With r2SCAN, we obtain for Ca1 Mn1 Sb2 (P4/nmm) a mass density of 5.38 g/cm3, a formation energy with respect to competing phases of -20 meV per atom, a cohesive energy of the solid of 3.30 eV atom⁻¹ and an electronic DOS g(EF) of 0.17 per eV per atom. In the lab, Ca1 Mn1 Sb2 (SrZnSb2 type, Pnma) shows a density of 5.43 g/cm³ (single crystal, X-ray density, X-ray diffraction). Calculations on Ca2 Ni3 O8 (C2/m) with r2SCAN yield a mass density of 4.44 g/cm3, a formation energy with respect to competing phases of -2 meV per atom and a cohesive energy of the solid of 4.82 eV atom⁻¹. With r2SCAN, we obtain for B3 Mn5 (I4/mcm) a mass density of 7.00 g/cm3, a formation energy with respect to competing phases of 42 meV per atom, a cohesive energy of the solid of 4.65 eV atom⁻¹ and an electronic DOS g(EF) of 0.39 per eV per atom. Calculations on Fe2Co4GaSi (P4/mmm) with r2SCAN yield a mass density of 8.30 g/cm3, a formation energy with respect to competing phases of -7 meV per atom, a cohesive energy of the solid of 4.81 eV atom⁻¹ and an electronic DOS g(EF) of 0.17 per eV per atom. Calculations on H3 Lu1 Ru1 (Cmcm) with r2SCAN yield a mass density of 9.74 g/cm3, a formation energy with respect to competing phases of 2 meV per atom and a cohesive energy of the solid of 4.06 eV atom⁻¹. Calculations on As3 Sc6 Se2 (C2/m) with r2SCAN yield a mass density of 4.56 g/cm3, a formation energy with respect to competing phases of 56 meV per atom, a cohesive energy of the solid of 4.97 eV atom⁻¹ and an electronic DOS g(EF) of 0.51 per eV per atom. Calculations on orthorhombic SRO with r2SCAN yield a mass density of 6.48 g/cm3, a formation energy with respect to competing phases of -19 meV per atom, a cohesive energy of the solid of 5.37 eV atom⁻¹ and an electronic DOS g(EF) of 0.24 per eV per atom. Measurements on it find a density of 6518 kg/m³, or 6.518 g/cm³ (orthorhombic perovskite). Calculations on Rh2 Sn2 Sr1 (P4/nmm) with r²SCAN+rVV10 yield a mass density of 8.06 g/cm3, a formation energy with respect to competing phases of -29 meV per atom, a cohesive energy of the solid of 4.79 eV atom⁻¹ and an electronic DOS g(EF) of 0.48 per eV per atom. Calculations on X2-LSO (C2/c) with r2SCAN yield a mass density of 7.43 g/cm3, a formation energy with respect to competing phases of -10 meV per atom and a cohesive energy of the solid of 7.06 eV atom⁻¹. Experiment gives it a density of 7.4 g/cm³ (Ce-activated scintillator). Calculations on TaWO5 (P-1) with r²SCAN+U yield a mass density of 8.81 g/cm3 and a formation energy with respect to competing phases of 44 meV per atom. With r2SCAN, we obtain for O2 Ti5 (C2/c) a mass density of 4.98 g/cm3, a formation energy with respect to competing phases of 15 meV per atom, a cohesive energy of the solid of 5.86 eV atom⁻¹ and an electronic DOS g(EF) of 0.39 per eV per atom. With r2SCAN, we obtain for N4 Sc3 Zr1 (Cmmm) a mass density of 5.08 g/cm3, a formation energy with respect to competing phases of -1 meV per atom, a cohesive energy of the solid of 6.77 eV atom⁻¹ and an electronic DOS g(EF) of 0.15 per eV per atom.